1. CoPt$_{3}$ [Pm$\bar{3}$m, no. 221], Pt-site Ga ($\mathrm{Ga_{Pt}}$), Ga doping level: 16.7%: WC average DOS within approximately ±0.4 eV of the Fermi level 1.193 states/eV per atom, spin polarisation of the electronic states near the Fermi level -48.91 %, net spin magnetic moment per cell 4.329 μ_B, highest spin magnetic moment among all atomic sites 1.670 μ_B
2. BaZn$_{2}$Al$_{5}$ [Immm, no. 71]: DFT (PBEsol) average DOS within approximately ±0.4 eV of the Fermi level 0.316 states/eV per atom
3. MgCu2-type ScAl$_{2}$, Al-site Ge ($\mathrm{Ge_{Al}}$), 1 out of 16: DFT (r2SCAN) average DOS within approximately ±0.4 eV of the Fermi level 0.462 states/eV per atom
4. V$_{2}$W$_{3}$C$_{2}$N$_{3}$ [P3m1, no. 156]: r2SCAN+SOC average DOS within approximately ±0.4 eV of the Fermi level 0.229 states/eV per atom
5. TiCu$_{2}$Ga [Fm$\bar{3}$m, no. 225], Cu-site Zn ($\mathrm{Zn_{Cu}}$), 1 out of 16: hybrid DFT (HSE06) average DOS within approximately ±0.4 eV of the Fermi level 0.329 states/eV per atom
6. Sr$_{2}$Pt$_{4}$Ga$_{3}$Bi [C222, no. 21], neutral Sr vacancy ($\mathrm{V_{Sr}}$), 30 atoms per supercell: hybrid DFT (HSE06) average DOS within approximately ±0.4 eV of the Fermi level 0.378 states/eV per atom
7. Pt$_{9}$Zn$_{2}$Sn [P4/mmm, no. 123], Pt-site Ag ($\mathrm{Ag_{Pt}}$) (site 2 of 4), 1 out of 18: hybrid DFT (HSE06) average DOS within approximately ±0.4 eV of the Fermi level 0.509 states/eV per atom
8. Ta$_{2}$PdSe$_{6}$ [C2/m, no. 12], neutral Pd-on-Se antisite defect ($\mathrm{Pd_{Se}}$) (site 3 of 3), 27 atoms per supercell: r2SCAN+SOC (remark: doubtful: the average over energy may be far from the value at the Fermi level itself, and can even change the other way) average DOS within approximately ±0.4 eV of the Fermi level 0.190 states/eV per atom